1. orthorhombic CaCuO<sub>2</sub> in Cmme, using the CaAgO<sub>2</sub> cell parameters: PBEsol density of states within about 0.4 eV of the Fermi level 0.300 states/eV per atom